First-principles data

When a top Sr atom (originally bonded to 7 F) carrying 1 TMEDA (TMEDA = tetramethylethylenediamine) on SrF2 (111) surface (1.29 nm² cell) is calculated with r2SCAN+rVV10, the atomic charge of Sr from Bader analysis is 1.71 e, the sum of the Bader charges of the ligands is 0.02 e, the outward atomic displacement of Sr is 0.08 Å, the length of the shortest bond between Sr and a surface atom is 2.46 Å and the number of unbroken bonds between the Sr atom and the surface is 7.